DFT results

When the removal of one surface atom as SiF2(g) on H-terminated Si(100)-(2×1), one H per dimer atom, with 1.7 HF per nm² adsorbed (1.18 nm² surface cell) is calculated with r²SCAN+rVV10 (remark: not checked against measurements; a rebuilt layer, which a real surface needn't reach; an upper bound), the E_rem, lowest value among the sites found, any ligands sourced from the surface is 3.54 eV.
When the gas-phase protolysis RhCp(CO)2 + N2H4 → Rh(NH2NH)(CO)2 + CpH is calculated with ωB97X-D3(BJ), the ΔrS(298 K, 1 bar) is 6.6 J/(mol K) and the change in zero-point energy on reaction is -1.7 kJ mol⁻¹.
When [VO3(OH)]²⁻(aq) (singlet, tetrahedral structure) is calculated with ωB97M-V/SMD//B3LYP-D4 with no outer waters, the HOMO energy level (E_HOMO) is -9.115 eV, the LUMO energy (may be a diffuse state) is 1.002 eV, the implicit solvation energy is -984.2 kJ mol⁻¹ and the μ about the COM is 4.51 D.
We ran r²SCAN+rVV10 on the Ru interstitial in 2H-WSe2 (remark: the spin is unsure; a lower state may be missing) and found that its number of unpaired spins in charge state +2 is 0.0, its number of unpaired spins in charge state +1 is 3, its number of unpaired spins in charge state -1 is 1, its number of unpaired spins in charge state -2 is 0.0, its Ru site-projected magnetic moment inside the PAW augmentation sphere, defect charge +1 is 1.64 Bohr magnetons and its Ru site-projected magnetic moment inside the PAW augmentation sphere, defect charge -1 is 0.46 Bohr magnetons.
When the reaction O-H* + HfCl4 → O-HfCl3* + HCl at a full inhibitor layer of acetylacetone (enol) (bound by Hacac + OH* → C5H7O2* + H2O; 2.8 per nm²) on Cu2O(100) with 5.6 bridging OH per nm² (a model of copper's native oxide) (1.43 nm² cell) is calculated with optB88-vdW//r²SCAN+rVV10 (remark: not checked against measurements), the transition-state energy relative to the separated reactants is 0.65 eV, the ETS − EIS, with the adsorbed state as initial state (IS) is 1.10 eV, the shift of the transition-state energy by the inhibitor, inhibited less uninhibited surface, each at its best site is 1.33 eV, the reaction energy from the separated reactants to the adsorbed products is 0.51 eV and the ΔEr for non-interacting reactants going to non-interacting products is 0.07 eV.
When gaseous WOI2⁺ (doublet, cation of: diiodooxotungsten) is calculated with ωB97X-D3(BJ), the W Hirshfeld charge is 0.70 e, the O Hirshfeld charge is -0.18 e, the net charge on each I atom from Hirshfeld population analysis is 0.24 e, the Hirshfeld spin on W is 0.99, the Hirshfeld spin on O is -0.02 and the Hirshfeld spin population ρ_spin of each I is 0.01.
When an In atom (bonded to 6 O; 3.78 Å from the defect) at interstitial H (charge -1; as H on metal; nearest metals Ga at 1.6 Å, Ga at 2.1 Å, Zn at 3.3 Å, In at 3.3 Å and Ga at 3.3 Å) in InGaZnO4 with an amorphous structure is calculated with LAK on r²SCAN geometries (remark: such values missed their lab check, which had only other elements; a learned potential made the glass; usually not the lowest form at this charge), the indium-115 quadrupolar coupling C_Q is 294 MHz.
We ran r²SCAN on cubic Ta [Im-3m, no. 229] (fully relaxed (123)[11-1] shear deformation) and found that its interatomic distance of the Ta-Ta neighbours stretched most by the load at 23% strain in shear is 3.626 angstrom, its interatomic distance of the Ta-Ta neighbours stretched most by the load at 24.5% strain in shear is 3.666 angstrom, its interatomic distance of the Ta-Ta neighbours stretched most by the load at 24.9% strain in shear is 3.682 angstrom, its interatomic distance of the Ta-Ta neighbours stretched most by the load at 25.4% strain in shear is 3.699 angstrom and its interatomic distance of the Ta-Ta neighbours stretched most by the load at 26.2% strain in shear is 3.744 angstrom.
We ran r²SCAN+rVV10 on an isolated slab with 8 metal-atom layers built from bulk ferroelectric Pca21 Hf0.5Zr0.5O2 in the (011) orientation (polarization along the c axis, alternating Hf/Zr layers, coverage of 2 H2O per 37 Å² on each surface) (remark: not checked against measurements; it may have no barrier to the lower form; sensitive to the arrangement of H; only metastable; the k-mesh can miss a band edge) and found that its EA (bulk band edge, positive polar face) is 0.23 eV and its bulk-based EA of the negatively polarized surface is 2.37 eV.
We ran rev-vdW-DF2 on the reaction CH3CH(CH3)CH3* → CH3C(CH3)CH3* + H* on Ru(10-15) (remark: not checked against measurements) and found that its reaction energy with each species adsorbed separately is -0.25 eV.
We ran B2GP-PLYP-D3(BJ)//ωB97X-D3(BJ) on the gas-phase dissociative electron attachment e⁻ + GaMeCl → GaCl + CH3⁻ (remark: not checked against measurements) and found that its thermochemical threshold at 0 K is 0.87 eV.
When dissociative ionization of gas-phase POI by electron impact to give PI⁺ + O + 2e⁻ is calculated with r²SCAN-D4//ωB97X-D3(BJ) (remark: not checked against measurements), the thermochemical threshold at 0 K is 14.94 eV.
When the gas-phase dissociative electron attachment e⁻ + Si(nBu)Cl2 → SiCl2 + nBu⁻ is calculated with CCSD(T)//ωB97X-D3(BJ) (remark: not checked against measurements), the thermochemical threshold at 0 K is 1.90 eV.
We ran RPBE ΔSCF on r²SCAN+rVV10 geometries on a Cl atom (in Cl4Mo; bonded to Mo, and to Mo of the surface) of reacted MoCl5 (split into Cl4Mo (on Mo and O) and Cl (on Mo)) on Mo(110), with half a layer of O in threefold hollows (2×1) (coverage 0.89 per nm²) (remark: its lab check passed, but had no case like this; other products may be lower) and found that its Cl 2p3/2 core-level binding energy (CLBE, Fermi-level reference, aligned to one measured peak) is 198.70 eV.
We ran r²SCAN with semicore states on a Zn atom (bonded to 4 O at 1.96 to 2.03 Å) (the higher in coupling of 2 such) in indium zinc oxide (amorphous, 1 In per 3 Zn) (defect-free, melt-quenched sample 4) (remark: such values missed their lab check; a learned potential made the glass) and found that its C_Q(⁶⁷Zn) is 22.6 MHz.
We ran binary-encounter-Bethe (BEB) theory on Hartree-Fock orbitals with an ωB97M-V threshold on gaseous ZrOI2 (name: diiodooxozirconium) (remark: not checked against measurements; Hartree-Fock's electronic state may differ from DFT's) and found that its peak electron-impact total ionization cross section (TICS) is 15.1 Å² and its electron energy at the peak of the ionisation cross section is 61 eV.
When the etch step SF4(g) → F (on 1 Ge) + SF3 (on 1 Ge) (SF4 breaking its S-F bond) on clean Ge(100)-p(2×2) surface with buckled dimers (1.28 nm² surface cell) is calculated with r²SCAN+rVV10 (remark: its k-points omit Γ, so the gap may be too wide), the HOMO level of the slab before the etch step (E_vac = 0) is -4.99 eV and the slab LUMO energy vs. vacuum before the reaction step is -4.58 eV.
When wurtzite AlN alloyed with Ca and Zr at 16.7% and 16.7% of the cation sites, respectively ((0001) thin film under +1% biaxial strain, one quasirandom Al32Ca8Zr8N48 supercell, monodomain state) is calculated with r²SCAN+rVV10 (remark: not checked against measurements), the elastic constant C11 is 260 GPa, the elastic constant C12 is 127 GPa, the elastic constant C13 is 112 GPa, the elastic constant C33 is 203 GPa and the elastic constant C44 is 86 GPa.
We ran HSE on Fe on Ga's site next to interstitial H in wurtzite GaN [P63mc] (charge 0, spin 2, about Cs symmetry, nucleus: Ga with 4 N at 1.93 to 1.95 Å, 3.24 Å from the atom with the most spin, mean of 2 alike) (remark: the isotropic part lacks core polarization) and found that its isotropic hyperfine parameter a(⁶⁹Ga) is 13.5 MHz and its ⁶⁹Ga anisotropic hyperfine parameter b (A∥ = a + 2b) is 1.21 MHz.
When a rearranged form of hydroxylated hexagonal La2O3(0001), with OH, after adsorbing 0.8 HCl per nm² (1.20 nm² cell) is calculated with HSE06//r²SCAN+rVV10, the valence band maximum of the slab's upper half relative to vacuum is -6.30 eV and the local LUMO energy in the slab's upper half (vacuum level as zero) is -1.25 eV.
When the gas-phase reaction GeCl3(OiPr) → GeCl2(OiPr) + Cl is calculated with a collision-limit estimate on ωB97M(2)//PBE0-D3(BJ) (remark: not checked against measurements), the common logarithm of an upper bound on the high-pressure-limit rate constant in s⁻¹ at 200 °C is -24.8, the common logarithm of an upper bound on the high-pressure-limit rate constant in s⁻¹ at 300 °C is -17.4 and the common logarithm of an upper bound on the high-pressure-limit rate constant in s⁻¹ at 400 °C is -12.2.
We ran PBEsol at r²SCAN's lattice on a Si substitutional on Hf paired with the N interstitial in m-HfO2 (charge +1, C1 symmetry, local vibrational mode: the 2nd highest of 4, mainly a stretch of O-Si) (remark: its lab check passed, but had no case like this) and found that its harm. freq. is 944 cm-1.
When AlMe2Cl adsorbed on chlorinated rutile TiO2(110), with 2.6 terminal Cl and 2.6 bridging Cl per nm² (molecularly adsorbed at 0.87 per nm²) is calculated with rev-vdW-DF2//r²SCAN+rVV10 (remark: not checked against measurements; depends on the slab's thickness; counts from the monomer, though the vapour can be largely dimers; at best metastable, as a reacted form is lower in r2SCAN+rVV10), the ΔE_ads (negative means binding) is -1.45 eV.
We ran GGA-PBEsol on tetragonal Cu2LiP2 [I4/mmm, no. 139] (r2SCAN-optimized geometry) and found that its ρλ along the a axis at constant λ is 17.5 ×10⁻¹⁶ Ω m², its ρ₀λ product along c (constant mean free path approximation) is 16.7 ×10⁻¹⁶ Ω m² and its resistivity scaling figure of merit ρλ (constant-λ approximation, from orientation-averaged σ) is 17.2 ×10⁻¹⁶ Ω m².
When an isolated neutral Li–Zn atom pair (classical trajectories on the repulsive branch of the lowest potential curve found, at the stated c.m. energy) is calculated with scalar-relativistic Hartree-Fock (remark: not checked against measurements), the momentum transfer cross-section σmt at a collision energy of 100 eV is 1.59 Å², the momentum transfer cross-section σmt at a collision energy of 300 eV is 0.792 Å², the momentum transfer cross-section σmt at a collision energy of 1000 eV is 0.314 Å² and the momentum transfer cross-section σmt at a collision energy of 3000 eV is 0.121 Å².
We ran RPBE ΔSCF on r²SCAN+rVV10 geometries on a C atom (bonded to 3 H and C; C-C 1.51 Å; one of 2 alike) of gaseous (N,N'-diisopropylacetamidinato)copper dimer ([Cu(iPr-amd)]2) (isolated molecule) (remark: its lab check passed, but lacked some of these elements) and found that its C 1s CEBE (vs. vacuum, calibrated to one measured line) is 290.25 eV and its C 1s core-level shift with respect to C bound to 4 H atoms in gaseous CH4 is -0.59 eV.
When substitutional N on the O site in amorphous In-Zn-O (In:Zn = 1:5) (at the oxygen site with four zinc nearest neighbours at 1.95, 1.96, 1.96 and 2.01 Å prior to defect formation) is calculated with DD-PBE0 (remark: a learned potential made the glass; not checked against measurements, and a related check on crystals missed; one site in one model), the trap depth Ec − Et (-/+) is 0.93 eV and the trap level Et − Ev (-/+) is 1.76 eV.
When Si–N bond cleavage in the silicon nitride cluster model Si(NH2)3-NHSiH3 by HF with HCl in aqueous solution (associative route in 1 M pre-associated etchant with 3 extra explicit solvent waters) is calculated with ωB97M-V/C-PCM//B3LYP-D4 (remark: this method missed its lab check), the G(product complex) − G(separated reactants) at 25 °C is -156.2 kJ mol⁻¹.
We ran scalar-relativistic r²SCAN on an isolated neutral He–F atom pair (spin treatment: unrestricted, state: lowest found) and found that its spin-squared expectation value ⟨S²⟩ at 0.6 Å is 0.75, its spin-squared expectation value ⟨S²⟩ at 0.7 Å is 0.75, its spin-squared expectation value ⟨S²⟩ at 0.8 Å is 0.75, its spin-squared expectation value ⟨S²⟩ at 0.9 Å is 0.75, its spin-squared expectation value ⟨S²⟩ at 1 Å is 0.75 and its spin-squared expectation value ⟨S²⟩ at 1.1 Å is 0.75.
When RuAl (CsCl prototype), Σ5 (210)[001] symmetric tilt GB, Cl on Ru site (replacing ruthenium 0.4 Å from the grain-boundary plane, one solute atom for every 1.19 nm²) is calculated with r²SCAN (remark: not checked against measurements; the solute relaxes over 1 Å off that site), the bulk-to-segregation-site energy difference for the solute, substitutional in bulk RuAl as reference (negative = exothermic segregation) is -0.53 eV.
When a Zn atom (neighbours O at 2.00, 2.01, 2.01 and 2.02 Å; nearest metal Zn at 3.09 Å; 4.97 Å from the defect) at an O vacancy (charge +1; the missing O was bonded to 1 Ga and 3 Zn; nearest metals Ga at 1.7 Å, Zn at 1.8 Å, Zn at 2.6 Å, Zn at 2.6 Å and Zn at 3.5 Å) in gallium zinc oxide (amorphous, 1 Ga per 2 Zn) is calculated with LAK on r²SCAN geometries (remark: a learned potential made the glass; this form is never the stable one in HSE06), the integrated s spin density within the atom's PAW sphere is 0.003 electrons, the p-electron spin moment of the atom within its PAW sphere is 0.003 electrons and the on-site d spin population (PAW sphere) is 0.002 electrons.
When gaseous Rh(EtCp)(C2H4)⁺ (cation of: (ethylcyclopentadienyl)(ethylene)rhodium) is calculated with ωB97M-V//ωB97X-D3(BJ), the spin degeneracy of the electronic ground state is 2.